Simulation summary

| compound | symmetry | case | method | result | experiment |
|---|---|---|---|---|---|
| AlWCN | P6₃mc, No. 186 | - | r²SCAN | ρ_calc 10.48 g cm⁻³; energy relative to competing phases 355 meV/atom; cohesive energy E_c 6.54 eV per atom | - |
| SnSc₂Se₅ | P1̄, No. 2 | - | r2SCAN+rVV10 | ρ_calc 4.86 g cm⁻³; energy relative to competing phases 78 meV/atom; cohesive energy E_c 4.50 eV per atom | - |
| Hg5GaP2O | P-1 | - | r2SCAN+rVV10 | ρ_calc 9.28 g cm⁻³; energy relative to competing phases 80 meV/atom; cohesive energy E_c 2.25 eV per atom; electronic density of states at the Fermi level N(E_F) 0.15 per eV per atom | - |
| Sc₂FeMnO₆ | P31m, No. 157 | - | r2SCAN+U | ρ_calc 4.46 g cm⁻³; energy relative to competing phases 12 meV/atom | - |
| Sn₂GeO₄ | Pc, No. 7 | - | r2SCAN+rVV10 | ρ_calc 5.85 g cm⁻³; cohesive energy E_c 4.81 eV per atom | - |
| AlVO4 | F-43m | - | HSE06 | ρ_calc 1.90 g cm⁻³; energy relative to competing phases -51 meV/atom | - |
| Ni₄Ta₃Sr₃ | R3̄m, No. 166 | - | r²SCAN | ρ_calc 6.44 g cm⁻³; energy relative to competing phases 308 meV/atom; cohesive energy E_c 4.69 eV per atom; electronic density of states at the Fermi level N(E_F) 0.86 per eV per atom | - |
| PdGeAs₂ | P2₁2₁2₁, No. 19 | - | r2SCAN+rVV10 | ρ_calc 7.24 g cm⁻³; energy relative to competing phases 17 meV/atom; cohesive energy E_c 3.91 eV per atom; electronic density of states at the Fermi level N(E_F) 0.06 per eV per atom | - |
| MoBi₂O₅ | Cmmm, No. 65 | - | r2SCAN+rVV10 | ρ_calc 7.45 g cm⁻³; energy relative to competing phases 229 meV/atom; cohesive energy E_c 4.66 eV per atom; electronic density of states at the Fermi level N(E_F) 0.16 per eV per atom | - |
| WIn₃O₆ | P1̄, No. 2 | - | HSE06 | ρ_calc 8.36 g cm⁻³; energy relative to competing phases 216 meV/atom | - |
| MoSn3As6 | Cmmm | - | r2SCAN+rVV10 | ρ_calc 6.86 g cm⁻³; energy relative to competing phases 55 meV/atom; cohesive energy E_c 3.57 eV per atom; electronic density of states at the Fermi level N(E_F) 0.30 per eV per atom | - |
| ilmenite-type VCuO₃ | R3̄, No. 148 | - | r²SCAN | ρ_calc 5.47 g cm⁻³; energy relative to competing phases -4 meV/atom; cohesive energy E_c 5.33 eV per atom | - |
| KHgP | P63/mmc | - | r2SCAN+rVV10 | ρ_calc 5.57 g cm⁻³; energy relative to competing phases 33 meV/atom; cohesive energy E_c 2.13 eV per atom; electronic density of states at the Fermi level N(E_F) 0.02 per eV per atom | - |
| Ru₃O₈ | R3, No. 146 | - | r²SCAN | ρ_calc 6.00 g cm⁻³; energy relative to competing phases 165 meV/atom; cohesive energy E_c 4.60 eV per atom; electronic density of states at the Fermi level N(E_F) 0.49 per eV per atom | - |
| FeNbGe | Pnma, No. 62 | - | r²SCAN | ρ_calc 8.31 g cm⁻³; energy relative to competing phases 10 meV/atom; cohesive energy E_c 5.35 eV per atom; electronic density of states at the Fermi level N(E_F) 0.47 per eV per atom | - |
| Y2VTe5 | Cmcm | - | r2SCAN+rVV10 | ρ_calc 6.10 g cm⁻³; energy relative to competing phases 75 meV/atom; cohesive energy E_c 4.45 eV per atom; electronic density of states at the Fermi level N(E_F) 0.24 per eV per atom | - |
| TaSc₂FeS₆ | F222, No. 22 | - | r2SCAN+rVV10 | ρ_calc 4.41 g cm⁻³; energy relative to competing phases 113 meV/atom; cohesive energy E_c 5.50 eV per atom; electronic density of states at the Fermi level N(E_F) 0.20 per eV per atom | - |
| BiAg₅SeS₃ | P2₁, No. 4 | - | r2SCAN+rVV10 | ρ_calc 7.38 g cm⁻³; energy relative to competing phases 17 meV/atom; cohesive energy E_c 3.22 eV per atom | - |
| MnAg₂Se₃S | P2₁/m, No. 11 | - | r2SCAN+rVV10 | ρ_calc 6.26 g cm⁻³; energy relative to competing phases 133 meV/atom; cohesive energy E_c 3.25 eV per atom; electronic density of states at the Fermi level N(E_F) 0.24 per eV per atom | - |
| Ge₃MoN₃ | P3̄m1, No. 164 | - | r²SCAN | ρ_calc 6.35 g cm⁻³; energy relative to competing phases 79 meV/atom; cohesive energy E_c 4.70 eV per atom; electronic density of states at the Fermi level N(E_F) 0.09 per eV per atom | - |
| Ga₃PtZr₄ | Imm2, No. 44 | - | r²SCAN | ρ_calc 8.27 g cm⁻³; energy relative to competing phases 44 meV/atom; cohesive energy E_c 5.42 eV per atom; electronic density of states at the Fermi level N(E_F) 0.63 per eV per atom | - |
| Fe₂BaGeSe₆ | P42₁2, No. 90 | - | r²SCAN | ρ_calc 4.42 g cm⁻³; energy relative to competing phases 18 meV/atom; cohesive energy E_c 3.84 eV per atom | - |
| palladium ditelluride | Fd3̄m, No. 227 | - | r²SCAN | ρ_calc 7.00 g cm⁻³; energy relative to competing phases 55 meV/atom; cohesive energy E_c 3.16 eV per atom; electronic density of states at the Fermi level N(E_F) 0.44 per eV per atom | PdTe2 (CdI2 type, P-3m1): density 8.29 g/cm³ (polycrystal) |
| Nb₃CaNaTe₃O₁₈ | P3̄m1, No. 164 | - | r²SCAN | ρ_calc 4.86 g cm⁻³; energy relative to competing phases 76 meV/atom; cohesive energy E_c 5.07 eV per atom | - |
| AGS | P4₂/mbc, No. 135 | - | r²SCAN | ρ_calc 4.86 g cm⁻³; cohesive energy E_c 3.47 eV per atom | AgGaS2 (chalcopyrite, I-42d): density 4.72 g/cm³ (X-ray) |
| AlYSr₂O₅ | P4₂/mnm, No. 136 | - | r²SCAN | ρ_calc 4.55 g cm⁻³; energy relative to competing phases 32 meV/atom; cohesive energy E_c 6.18 eV per atom | - |
| Rh₂Mn₂MgP₄ | P2₁/m, No. 11 | - | r2SCAN+rVV10 | ρ_calc 6.00 g cm⁻³; energy relative to competing phases 112 meV/atom; cohesive energy E_c 4.47 eV per atom; electronic density of states at the Fermi level N(E_F) 0.39 per eV per atom | - |
| BiMo₂WNb₄ | Pmmm, No. 47 | - | r²SCAN | ρ_calc 11.15 g cm⁻³; energy relative to competing phases 200 meV/atom; cohesive energy E_c 5.80 eV per atom; electronic density of states at the Fermi level N(E_F) 0.76 per eV per atom | - |
| CaNiO2 | Fd-3m | - | r2SCAN+U | ρ_calc 4.87 g cm⁻³; energy relative to competing phases 65 meV/atom | - |
| GaNi₃As₃ | Pmn2₁, No. 31 | - | r2SCAN+rVV10 | ρ_calc 7.71 g cm⁻³; energy relative to competing phases 42 meV/atom; cohesive energy E_c 4.16 eV per atom; electronic density of states at the Fermi level N(E_F) 0.34 per eV per atom | - |
| Y₉C | R3̄m, No. 166 | NM calculation | r²SCAN | ρ_calc 4.39 g cm⁻³; cohesive energy E_c 4.51 eV per atom; electronic density of states at the Fermi level N(E_F) 1.631 per eV per atom | - |
| GeTaN3 | I-4m2 | - | r²SCAN | ρ_calc 8.65 g cm⁻³; energy relative to competing phases 198 meV/atom; cohesive energy E_c 5.80 eV per atom; electronic density of states at the Fermi level N(E_F) 0.30 per eV per atom | - |